DFT results

At the DFT (PBE) level, galena (PbS) ([001]–[110] shear strain: +1.2%) shows a theoretical minimum direct energy gap of 0.481 eV. In experiments on unstrained PbS (rocksalt, Fm-3m), the smallest direct gap is 0.41 eV (300 K).